When AlH3 adsorbed on Al-terminated γ-TiAl(110) is calculated with r2SCAN+rVV10//rev-vdW-DF2 (remark: the same calculation in rev-vdW-DF2 missed its lab check; the slab's lower magnetic state isn't used), the ΔE_ads (negative for stable adsorption) is -2.29 eV and the reaction energy for formation from Al(s) and H2(g) is -0.74 eV. When EtOH adsorbed on chlorinated monoclinic HfO2(-111), with 2.3 terminal Cl and 6.9 bridging Cl per nm² (associative (non-dissociative) adsorption at 0.76 nm⁻²) is calculated with RPA@PBEsol//r2SCAN+rVV10 (remark: not checked against measurements), the binding energy to the surface (negative if bound) is -0.52 eV. We ran ωB97M-V//r2SCAN+rVV10 on F2 adsorbed on α-cristobalite SiO2(101) with 4.9 single silanols per nm² (coverage 0.61 per nm², intact) (remark: the same calculation in r2SCAN+rVV10 missed its lab check; at best metastable, as a reacted form is lower in r2SCAN+rVV10) and found that its binding energy to the surface (negative if bound) is -0.12 eV. We ran r2SCAN+rVV10//rev-vdW-DF2 on HF adsorbed on the Rh (211) facet (remark: the same calculation in rev-vdW-DF2 missed its lab check; the slab's lower magnetic state isn't used) and found that its ΔE_ads (negative for stable adsorption) is -0.45 eV. When AlCl3-adsorbed hydroxylated bixbyite In2O3 (111) surface, 3.4 bridging OH groups/nm² (associative (non-dissociative) adsorption at 0.56 nm⁻²) is calculated with HSE06-D3//r2SCAN+rVV10 (remark: not checked against measurements; counts from the monomer, though the vapour can be largely dimers; at best metastable, as a reacted form is lower in r2SCAN+rVV10), the binding energy to the surface (negative if bound) is -3.43 eV. We ran rev-vdW-DF2 on SiMe3F adsorbed on TiN(111), with a full layer of NH in the places of the next N (associative (non-dissociative) adsorption at 1.08 nm⁻²) (remark: not checked against measurements; an idealized termination) and found that its binding energy to the surface (negative if bound) is -0.38 eV. When SiHCl3 adsorbed on amorphous Si3N4 with 4.3 NH2 and 4.3 NH per nm² (coverage 0.86 per nm², intact) is calculated with r2SCAN+rVV10 (remark: not checked against measurements; one small patch, and a learned potential made the glass; the surface is metastable, as it has a lower form), the binding energy to the surface (negative if bound) is -0.78 eV. When BHCl2 adsorbed on the Cu (111) facet is calculated with optB88-vdW//rev-vdW-DF2 (remark: the same calculation in rev-vdW-DF2 missed its lab check), the ΔE_ads (negative for stable adsorption) is -0.62 eV and the reaction energy to form it from the gases HCl, BH3 and H2 is -2.41 eV. We ran RPBE-D3//r2SCAN+rVV10 on InCl3 on the 2×1 reconstructed Si(100) surface terminated by one H per dimer atom (associative (non-dissociative) adsorption at 0.85 nm⁻²) (remark: not checked against measurements; counts from the monomer, though the vapour can be largely dimers; at best metastable, as a reacted form is lower in r2SCAN+rVV10) and found that its binding energy to the surface (negative if bound) is -0.58 eV. When adsorbed SiH4 on Ni/Si-terminated NiSi(111) is calculated with optB88-vdW//rev-vdW-DF2 (remark: the same calculation in rev-vdW-DF2 missed its lab check), the ΔE_ads (negative for stable adsorption) is -0.31 eV. We ran RPBE-D3//r2SCAN+rVV10 on CO(ads) on freestanding ML-WSe2 (associative (non-dissociative) adsorption at 0.66 nm⁻²) (remark: not checked against measurements) and found that its binding energy to the surface (negative if bound) is -0.14 eV. When AlHMe2 adsorbed on fluorinated α-Al2O3(0001), with 15.3 bridging F per nm² (associative (non-dissociative) adsorption at 0.73 nm⁻²) is calculated with r2SCAN+rVV10 (remark: not checked against measurements; counts from the monomer, though the vapour can be largely dimers), the binding energy to the surface (negative if bound) is -0.39 eV. We ran r2SCAN+rVV10 on BuPO3H2 adsorbed on Ru(0001), with a full layer of H in fcc hollows (associative (non-dissociative) adsorption at 0.63 nm⁻²) (remark: not checked against measurements) and found that its binding energy to the surface (negative if bound) is -0.83 eV. When Al(C2H5)3* on Al/Ni-terminated NiAl(110) precovered with 3.2 C2H5/nm² (lateral cell area: 0.94 nm²) is calculated with optB88-vdW//rev-vdW-DF2 (remark: the same calculation in rev-vdW-DF2 missed its lab check on clean surfaces), the ΔE_ads (negative for stable adsorption) is -1.03 eV and the coverage-induced change in adsorption energy from the clean surface (positive if weaker) is 0.22 eV. When GaMe3 adsorbed on hydroxylated wurtzite ZnO(10-10), with 3.0 terminal OH, 3.0 bridging OH and 3.0 H2O per nm² (associative (non-dissociative) adsorption at 0.75 nm⁻²) is calculated with rev-vdW-DF2//r2SCAN+rVV10 (remark: not checked against measurements; a bond of the surface opens), the binding energy to the surface (negative if bound) is -0.81 eV. When SiCl2 adsorbed on Si-terminated C54-TiSi2(111) precovered with 17.6 Si per nm² (1.36 nm² cell) is calculated with RPBE//rev-vdW-DF2 (remark: the same calculation in rev-vdW-DF2 missed its lab check on clean surfaces; the surface itself rearranges; the layer rearranges into a lower form than its reference; the layer has a lower arrangement that the search missed; the search may have missed a lower arrangement of the layer), the ΔE_ads (negative for stable adsorption) is -2.29 eV and the coverage-induced change in adsorption energy from the clean surface (positive if weaker) is -1.02 eV. We ran rev-vdW-DF2 on Cu(P(CH3)3)(acac) adsorbed on Al-terminated θ-CuAl2(001) (acac: acetylacetonate) (remark: this method missed its lab check; a bond is so stretched that an adsorbate may be little more than its pieces) and found that its ΔE_ads (negative for stable adsorption) is -3.72 eV and its formation energy referenced to solid Cu and gas-phase CH4, H2O, PH3 and H2 is 3.29 eV. We ran rev-vdW-DF2 on HN(CH3)2 adsorbed on Mo(111) (remark: this method missed its lab check) and found that its ΔE_ads (negative for stable adsorption) is -1.31 eV and its reaction energy to form it from the gases CH4, NH3 and H2 is 0.58 eV. We ran optB88-vdW//rev-vdW-DF2 on N2H4 adsorbed on Ir(111) precovered with 3.9 NH per nm² (1.03 nm² cell) (remark: the same calculation in rev-vdW-DF2 missed its lab check on clean surfaces; the layer has a lower arrangement that the search missed; the search may have missed a lower arrangement of the layer) and found that its ΔE_ads (negative for stable adsorption) is -1.22 eV and its coverage-induced change in adsorption energy from the clean surface (positive if weaker) is 0.43 eV. We ran ωB97M-V//r2SCAN+rVV10 on SiH3(NMe2) adsorbed on bare bixbyite Y2O3(111) (coverage 0.52 per nm², intact) (remark: not checked against measurements) and found that its binding energy to the surface (negative if bound) is -1.84 eV. When MoO2Cl/MoSi2(10-11) (hexagonal phase, Si termination) is calculated with rev-vdW-DF2 (remark: this method missed its lab check), the ΔE_ads (negative for stable adsorption) is -4.77 eV and the energy of formation from Mo(s), HCl(g), H2O(g) and H2(g) is -2.99 eV. We ran HSE06-D3//r2SCAN+rVV10 on GaMe3 adsorbed on a free monolayer of MoS2, with one top S in 16 missing (coverage 0.72 per nm², intact) (remark: not checked against measurements) and found that its binding energy to the surface (negative if bound) is -0.82 eV. When TaBr5 on Al-terminated Al3Ta(110) is calculated with RPBE//rev-vdW-DF2 (remark: the same calculation in rev-vdW-DF2 missed its lab check), the ΔE_ads (negative for stable adsorption) is -0.93 eV and the formation energy referenced to solid Ta and gas-phase HBr and H2 is -4.64 eV. When NH3 adsorbed on bare θ-TaN(0001), ending in Ta (associative (non-dissociative) adsorption at 1.12 nm⁻²) is calculated with vdW-DF2 (remark: the same calculation in r2SCAN+rVV10 missed its lab check; the surface is metastable, as it has a lower form), the binding energy to the surface (negative if bound) is -1.00 eV. When O3 on the 2×1 reconstructed Ge(100) surface terminated by one H per dimer atom (associative (non-dissociative) adsorption at 0.78 nm⁻²) is calculated with r2SCAN+rVV10 (remark: not checked against measurements; at best metastable, as a reacted form is lower in r2SCAN+rVV10; a bond of the surface opens), the binding energy to the surface (negative if bound) is -2.09 eV. We ran HSE06-D3//r2SCAN+rVV10 on AlMe2Cl adsorbed on bare rutile SnO2(110) (associative (non-dissociative) adsorption at 0.78 nm⁻²) (remark: not checked against measurements; depends on the slab's thickness; counts from the monomer, though the vapour can be largely dimers; at best metastable, as a reacted form is lower in r2SCAN+rVV10) and found that its binding energy to the surface (negative if bound) is -3.06 eV. When Al(N(CH3)2)2F(ads) on Al3Ti(110) (Al termination) is calculated with rev-vdW-DF2 (remark: this method missed its lab check), the ΔE_ads (negative for stable adsorption) is -2.84 eV and the formation energy referenced to solid Al and gas-phase CH4, NH3, HF and H2 is -0.87 eV. When PF3 adsorbed on Co(0001) is calculated with optB88-vdW//rev-vdW-DF2 (remark: the same calculation in rev-vdW-DF2 missed its lab check), the ΔE_ads (negative for stable adsorption) is -1.48 eV and the reaction energy to form it from the gases HF, PH3 and H2 is -3.02 eV. When O2 adsorbate on dimerized Si0.5Ge0.5(100), 2×1 reconstruction, every dimer atom carrying exactly one Cl (associative (non-dissociative) adsorption at 0.82 nm⁻²) is calculated with HSE06-D3//r2SCAN+rVV10 (remark: not checked against measurements; one random arrangement of the alloy; at best metastable, as a reacted form is lower in r2SCAN+rVV10; a bond of the surface opens), the binding energy to the surface (negative if bound) is -0.43 eV. When acetic acid adsorbed on hydroxylated hexagonal La2O3(0001), with 10.0 OH per nm² (coverage 0.83 per nm², intact) is calculated with HSE06-D3//r2SCAN+rVV10 (remark: not checked against measurements; one of several forms of this termination; the surface is metastable, as it has a lower form; at best metastable, as a reacted form is lower in r2SCAN+rVV10; a bond of the surface opens), the binding energy to the surface (negative if bound) is -0.86 eV. When adsorbed SiH2Cl2 on Si/Ti-terminated Ti5Si3(0001) is calculated with RPBE//rev-vdW-DF2 (remark: the same calculation in rev-vdW-DF2 missed its lab check; its magnetic state may differ from rev-vdW-DF2's; the program warned about an electronic state; some starts fell apart, so it may be short-lived), the ΔE_ads (negative for stable adsorption) is -1.68 eV and the reaction energy to form it from the gases HCl, SiH4 and H2 is -3.10 eV.